DFT results

Calculations on the initial uptake of bis(ethylcyclopentadienyl)ruthenium after the inhibitor 1,2,4-triazole (100 Pa; a layer with a one-molecule gap in each cell wherever it stays) on bare Ru(0001) versus amorphous Si3N4 with 4.3 NH2 and 4.3 NH per nm² (precursor at 10 Pa) with transition-state theory on rev-vdW-DF2//r2SCAN+rVV10 (no better than guessing on published processes) (remark: this method missed its lab check on sticking probabilities; first steps on ideal surfaces, not a film's selectivity; one patch of a glass that a learned potential made; the slab has a lower form; this approach missed its lab check on selectivity; uptake on Ru(0001) may be too high; uptake on Si3N4 is rough) yield a decadic logarithm of the uptake rate ratio r(Ru(0001))/r(Si3N4) at 150 °C of 24.2, a decadic logarithm of the uptake rate ratio r(Ru(0001))/r(Si3N4) at 250 °C of 19.9 and a decadic logarithm of the uptake rate ratio r(Ru(0001))/r(Si3N4) at 350 °C of 16.8.